Computed values

According to r2SCAN+rVV10, the band of the bend of H bonded to two Si (mixed with the bend of SiH bonded to two Si; the higher in wavenumber of 2 such; one mode per cell) at the reacting site after the step H* + H* → H2(g) (with both atoms from the first of two neighbouring top atoms that aren't dimerised (SiH-H and SiH-H); each site atom also has an outer H) on Si(001)-(2×1) surface covered with adsorbed hydrogen (cell area 2.4 nm²) (remark: not checked against measurements; this method's intensities are noisy on Si and Ge, and weak ones by twofold or more; the product may have lower forms) has an infrared intensity (per cell, field normal to the surface) of 1.3 km/mol. At the r2SCAN+rVV10//rev-vdW-DF2 level, the reaction Ru(chd)* → Ru(cyclo[CH2CHCHCHCHCH])* + H* on Ru(10-15) (chd: 1,3-cyclohexadiene) (remark: this method puts whole depositions too far uphill) shows a reaction energy (each species adsorbed separately) of -0.45 eV. According to LAK on r2SCAN geometries, an In atom (bonded to 6 O at 2.11 to 2.27 Å) in amorphous In-Ga-Zn-O (In:Ga:Zn = 1:2:1) (melt-quench model no. 1, without defects) (remark: such values missed their lab check, which had only other elements; a learned potential made the glass; the sign means little, as η is near 1) has a quadrupole coupling C_Q of ¹¹⁵In of 157 MHz. According to r2SCAN+rVV10, ZnO (wurtzite), Li content 16.7% and Sc content 16.7% of cation sites (σ = 0, monodomain, single SQS configuration, Zn32Li8Sc8O48) (remark: not checked against measurements) has an elastic constant C11 of 171 GPa, an elastic constant C12 of 112 GPa, an elastic constant C13 of 98 GPa, an elastic constant C33 of 129 GPa and an elastic constant C44 of 42 GPa. According to r2SCAN-D4//ωB97X-D3(BJ), the gas-phase ion-pair formation e⁻ + MoCl3(NEtMe) → MoCl3⁻ + NEtMe⁺ (rearranged) + e⁻ (remark: not checked against measurements) has a thermochemical threshold energy at 0 K of 5.94 eV. At the rev-vdW-DF2 level, HCOOH* → HCO* + OH* on Mo(110) precovered with 10.7 O atoms/nm² (surface cell area 1.12 nm²) (remark: this method missed its lab check on clean surfaces' barriers; the layer rearranges into a lower form than its reference; the layer has a lower arrangement that the search missed; the barrier may be far too high, as the path may not begin at the reactant's lowest pose; counts from the reactant's rearranged layer; the top may be too high, as its layer is in a higher form than the reactant's) shows an activation barrier from the adsorbed reactant of 0.81 eV. At the HSE06 level, an O vacancy near the interface of SiO2 on the (0001) and (000-1) faces of 4H-SiC (d = 3.4 Å into a-SiO2 from interface 1, 4H-SiC(0001) Si face / a-SiO2, 2 Si nearest neighbors) (remark: one site in one model; this method missed its lab check) shows an isotropic Si-29 hyperfine coupling of the atom with the most spin (charge state +1) of -1115.5 MHz. According to r2SCAN, a Zn_i center in diamond (carbon) (q = -1, 1 unpaired spin) has a distance from Zn to C (the nearest C) of 1.76 Å, a stretching force constant between Zn and C (the nearest C) of 27.3 eV/Å², a distance from Zn to C (the 2nd nearest C) of 1.76 Å, a stretching force constant between Zn and C (the 2nd nearest C) of 22.5 eV/Å², a distance from Zn to C (the 3rd nearest C) of 1.79 Å and a stretching force constant between Zn and C (the 3rd nearest C) of 23.6 eV/Å². According to r2SCAN-D4//ωB97X-D3(BJ), gaseous ZnH(NiPr2) (name: (diisopropylamido)hydridozinc) (remark: not checked against measurements) has a vertical ionization energy of 7.25 eV and an adiabatic ionization energy of 7.03 eV. At the HSE06 level, a peroxide O-O dimer (self-trapped holes, defect charge +2) in amorphous In-Zn-O (1:5 In:Zn) (within a few Å of an O site at the valence band maximum, originally coordinated to four Zn atoms at 1.93, 1.94, 1.97 and 2.49 Å) (remark: a learned potential made the glass; not checked against measurements, and a related check on crystals missed; a single hole may be bound too weakly; one site in one model) shows an effective correlation energy U of -0.89 eV. According to a collision-limit estimate on PBE0-D3(BJ), the gas-phase reaction Ti(SMe)4 → Ti(SMe)3 + SMe (remark: not checked against measurements) has a log10 of an upper bound on the high-pressure rate constant in s⁻¹ (200 °C) of -12.7, a log10 of an upper bound on the high-pressure rate constant in s⁻¹ (300 °C) of -7.2 and a log10 of an upper bound on the high-pressure rate constant in s⁻¹ (400 °C) of -3.3. According to PBE0-D3(BJ), the gas-phase reaction TeBr2 + NH3 → TeBr(NH2) + HBr (remark: not checked against measurements; the barrier from the reactants' complex may be much higher) has an activation enthalpy at 298 K (one step, from separated reactants) of 97.7 kJ/mol and an activation entropy at 298 K and 1 bar (one step, from separated reactants) of -145 J/(mol K). At the ωB97M-V//r2SCAN+rVV10 level, the reaction O-H* + HfI4 → O-HfI3* + HI on OH-terminated amorphous SiO2 (4.1 OH nm⁻²) (1.45 nm² supercell) (remark: r2SCAN+rVV10 missed its lab check on barriers; one patch of a glass that a learned potential made; the adsorbed and transition states count from slightly different forms of the surface; the slab has a lower form) shows an activation barrier (from the adsorbed state) of 0.70 eV. According to r2SCAN, H interstitial in amorphous In-Ga-Zn-O (In:Ga:Zn = 1:4:1) (q = -1, O–H group with O–Ga = 1.92, 2.04 Å, O–In = 2.55 Å, H···O = 1.68 Å to the next O) (remark: a learned potential made the glass; this method's wavenumbers just missed their lab check) has a harmonic O-H stretch wavenumber of 3161 cm-1, a O-H bond length of 0.991 Å and a Bader charge of H of 0.62 e. According to LAK on r2SCAN geometries, P-4m2 Si3Ge with 7.5×10²⁰ Ga atoms/cm³ occupying 6.25% of the Ge positions (atomically ordered alloy, neutral dopants on a regular lattice, r2SCAN cell of the dopant-free crystal, SOC off) (remark: the same calculation in HSE06 missed its lab check) has an optical effective mass of the holes of 0.361 m_e and a unscreened plasma energy of 1.70 eV. According to r2SCAN, a H_i center in A-type lanthanum(III) oxide (charge -1, atom: O with 4 La at 2.36 to 2.48 Å, 4.6 Å from the defect) has a Bader charge of O (ground state) of -1.37 e and a change in the Bader charge of O (from the perfect crystal) of -0.01 e.